HSE06 run on Bi3O2S3 [I4/mmm] finished: calculated E_gap = 0.84 eV
HSE06 run on MnTl2LiBr5 [Cmc21] finished: calculated E_gap = 3.32 eV
HSE06 run on LuNaCs2As2 [Ibam] finished: calculated E_gap = 1.95 eV
HSE06 run on Al3MnMg2S8 [R-3m] finished: calculated E_gap = 0.00 eV
HSE06 run on BiAu2K4Sb [Amm2] finished: calculated E_gap = 1.47 eV
HSE06 run on Ag3CuF6 [R-3] finished: calculated E_gap = 1.69 eV
r2SCAN run on ScNi5Sb [P4/mmm] finished: calculated E_gap = 0.00 eV
HSE06 run on C15H13ClN4O2 [P-1] finished: calculated E_gap = 3.38 eV
GW (G0W0@HSE06) run on WHfO4 [Cmmm] finished: calculated E_gap = 1.35 eV
HSE06 run on RuCsCl6 [R-3m] finished: calculated E_gap = 1.66 eV
HSE06 run on Cs2PtPa3O12 [R-3m] finished: calculated E_gap = 0.75 eV
r2SCAN run on elpasolite AlNaK2H6 finished: calculated E_gap = 3.05 eV
GW (G0W0@r2SCAN) run on sodium iodide (NaI) [Fm-3m] finished: calculated E_gap = 6.23 eV; vs experiment: band gap 5.8 eV
HSE06 run on C14H17ClN2O3 [P-1] finished: calculated E_gap = 2.79 eV
HSE06 run on CuLi4TeO6 [C2] finished: calculated E_gap = 3.97 eV
HSE06 run on Na3Si3N5 [P-1] finished: calculated E_gap = 4.30 eV
HSE06 run on Fr2RbMnO4 [Imm2] finished: calculated E_gap = 3.43 eV
HSE06 run on Tl3Pm2TbTe6 [C2/m] (remark: 4f levels left out) finished: calculated E_gap = 0.92 eV
HSE06 run on C7H2ClF3O2 [P21/c] finished: calculated E_gap = 3.94 eV
HSE06 run on Mg2SrCs3H9 [P-3m1] finished: calculated E_gap = 3.91 eV
HSE06 run on K2Ge3Cl8 [C2/m] finished: calculated E_gap = 3.90 eV
HSE06 run on MnBi2NaO6 [R3] finished: calculated E_gap = 1.27 eV
HSE06 run on MgSrBaF6 [P-31c] finished: calculated E_gap = 8.52 eV
HSE06 run on C18H20Ag2N8 [P-1] finished: calculated E_gap = 3.75 eV